{"compound": "AlMe3 adsorbed on bare monoclinic HfO2(001)", "system": "coverage 0.95 per nm², intact", "method": "ωB97M-V//r²SCAN+rVV10", "remark": "not checked against measurements; counts from the monomer, though the vapour can be largely dimers; the surface is metastable, as it has a lower form; at best metastable, as a reacted form is lower in r2SCAN+rVV10", "adsorption energy, defined as E(adsorbate/surface) − E(surface) − E(free adsorbate) [eV]": -2.43}
{"compound": "WCl4/W(110)", "method": "optB88-vdW//rev-vdW-DF2", "remark": "the same calculation in rev-vdW-DF2 missed its lab check", "energy of adsorption (negative = exothermic) [eV]": -5.30, "formation energy relative to W(s), HCl(g) and H2(g) [eV]": -5.46}